DFT results

| formula | space group | system | method | result |
|---|---|---|---|---|
| CrTi2 | Cmcm, #63 | -2.4% strain applied along the [010] axis | PBEsol | DOS within ~0.2 eV of EF 1.341 states/eV per atom; energy relative to the unstrained structure 2.884 meV atom⁻¹; uniaxial stress (+ tensile, − compressive) -2.935 GPa |
| AlCu2Ru | F-43m, #216 | - | PBEsol | DOS within ~0.2 eV of EF 0.381 states/eV per atom; Fermi-surface average of vF 4.943 10⁵ m/s |
| ordered CaCuP0.5As0.5 | P-6m2, #187 | +1.6% strain applied along the [1-100] axis | WC+SOC | DOS within ~0.2 eV of EF 0.143 states/eV per atom |
| AuNb7 | P4/mmm, #123 | at 8 gigapascals | HSE06 | DOS within ~0.2 eV of EF 0.608 states/eV per atom |
| Ta2NbCN2 | Pm | +3% shear strain between [100] and [010] | HISS+SOC | DOS within ~0.2 eV of EF 0.163 states/eV per atom; energy relative to the unstrained structure 5.652 meV atom⁻¹; τ 5.222 GPa |
| Cu2In | Cmcm, #63 | (001) in-plane biaxial strain of +1.5% | HISS | DOS within ~0.2 eV of EF 0.212 states/eV per atom; energy relative to the unstrained structure 2.317 meV atom⁻¹; mean in-plane stress σ∥ (positive = tensile) 1.526 GPa |
| AuInPtSr | R3m, #160 | - | r²SCAN-L | DOS within ~0.2 eV of EF 0.443 states/eV per atom; Fermi-surface average of vF 7.320 10⁵ m/s |
| Hf2PSiTe2 | P-4m2, #115 | - | HSE06+D3(BJ) | DOS within ~0.2 eV of EF 0.177 states/eV per atom; shear modulus (VRH average) 52.63 GPa; polycrystalline Young's modulus (Hill) 126.3 GPa; elastic stiffness constant C11 192.5 GPa; elastic stiffness constant C12 45.86 GPa; elastic stiffness constant C13 38.81 GPa |
| Al3Ir2Rh | Cmmm, #65 | - | r²SCAN+rVV10 | DOS within ~0.2 eV of EF 0.287 states/eV per atom |
| Hf6N2O | P-31m | at 7.5 GPa | HSE06 | DOS within ~0.2 eV of EF 0.494 states/eV per atom |
| FeNbPdPt | I-4m2, #119 | - | mBEEF | DOS within ~0.2 eV of EF 0.617 states/eV per atom; Fermi-surface average of vF 3.148 10⁵ m/s; spin polarisation in the vicinity of the Fermi level -48.40 %; highest spin magnetic moment among all atomic sites 2.543 μ_B |
| AgCoIrNi | Pmm2, #25 | -1% strain applied along the [010] axis | HSE06 | DOS within ~0.2 eV of EF 0.332 states/eV per atom; spin polarisation in the vicinity of the Fermi level -19.60 %; highest spin magnetic moment among all atomic sites 2.356 μ_B; energy relative to the unstrained structure 1.064 meV atom⁻¹; uniaxial stress (+ tensile, − compressive) -2.444 GPa |
| ordered YTiGe0.5Si0.5 | P4mm, #99 | - | r²SCAN | DOS within ~0.2 eV of EF 0.941 states/eV per atom; directionally averaged bare plasma frequency 2.428 eV; Drude plasma frequency for light polarized in the basal plane 2.650 eV; bare c-axis plasma frequency ωp,c 1.909 eV; orientation-averaged ρλ product 20.78 10⁻¹⁶ Ω m²; ρλ figure of merit for basal-plane transport 17.77 10⁻¹⁶ Ω m² |
| NiPdTi5V | Pmm2, #25 | (100) in-plane biaxial strain of +4.5% | optB88-vdW | DOS within ~0.2 eV of EF 1.293 states/eV per atom; energy relative to the unstrained structure 44.42 meV atom⁻¹; mean in-plane stress σ∥ (positive = tensile) 9.220 GPa |
| IrB | Pnma | - | HSEsol | DOS within ~0.2 eV of EF 0.066 states/eV per atom; ΔE relative to P4/nmm -37.16 meV atom⁻¹ |
| Rh2ScSi2 | I4/mmm, #139 | - | SCAN | DOS within ~0.2 eV of EF 0.386 states/eV per atom |
| Ag2Au | Immm, #71 | - | LDA | DOS within ~0.2 eV of EF 0.247 states/eV per atom; Fermi-surface average of vF 12.40 10⁵ m/s |
| CaCuPtSi2 | I-4m2 | +2.4% biaxial strain in the (001) plane, other dimensions held | r²SCAN+SOC | DOS within ~0.2 eV of EF 0.419 states/eV per atom; energy relative to the unstrained structure 14.13 meV atom⁻¹; mean in-plane stress σ∥ (positive = tensile) 5.345 GPa |
| Si2V3W | Fmm2, #42 | in the Ta3WSi2 lattice | LDA | DOS within ~0.2 eV of EF 1.183 states/eV per atom |
| Ba2MnO2P2Zn2 | I4/mmm, #139 | in the Ba2MnZn2As2O2 lattice | r²SCAN | DOS within ~0.2 eV of EF 0.056 states/eV per atom; spin polarisation in the vicinity of the Fermi level 40.34 %; highest spin magnetic moment among all atomic sites 4.180 μ_B |
| Pd3Si2 | R-3m, #166 | - | PBEsol | DOS within ~0.2 eV of EF 0.474 states/eV per atom |
| NbP4Ta2W | P-6m2, #187 | - | r²SCAN | DOS within ~0.2 eV of EF 0.304 states/eV per atom |
| Ba2Bi3 | Immm, #71 | (001) in-plane biaxial strain of +1% | r²SCAN+D3(BJ) | DOS within ~0.2 eV of EF 0.439 states/eV per atom; energy relative to the unstrained structure 1.998 meV atom⁻¹; mean in-plane stress σ∥ (positive = tensile) 0.830 GPa |
| Al4CuIr2Ru | P4mm, #99 | - | MS-PBEl | DOS within ~0.2 eV of EF 0.231 states/eV per atom |